Within HSEsol, GdAg4Cu4In3Ga4Se16 (space group P-4) is found to have a theoretical density of 5.79 g/cm^3 and an E_hull (compound itself excluded from the hull) of 39 meV per atom. Sc4HfN3 (space group P63/mmc) was studied in r2SCAN meta-GGA, where its formation energy from the elements equals -1.60 eV per atom. As2O3 (space group Pccn) was studied in r2SCAN meta-GGA, where its formation energy from the elements equals -1.21 eV per atom. In experiments on As2O3 (phase not stated), the formation enthalpy is -157 kcal/mol (298 K). Within r2SCAN meta-GGA, a (101)-oriented surface of tetragonal Y2Ge2O7 (remark: perhaps lowered by a distortion) is found to have a surface energy γ of 1.22 J/m2. A (10-10)-oriented surface of TaRu7 (space group P-6m2) was studied in r2SCAN meta-GGA, where its surface energy γ equals 2.81 J/m2. LiFeSiO4 (space group Pnma) was studied in HSE06 hybrid DFT, where its theoretical direct gap Eg^dir equals 4.04 eV, its theoretical density equals 3.71 g/cm^3 and its E_hull (compound itself excluded from the hull) equals 25 meV per atom. A (110)-oriented surface of Cs2PdTe2 (space group Immm) was studied in r2SCAN+rVV10, where its surface energy γ equals 0.30 J/m2. Zn2Al (space group Pmma) was studied in r2SCAN meta-GGA, where its total magnetic moment per atom equals 0.00 μ_B/atom.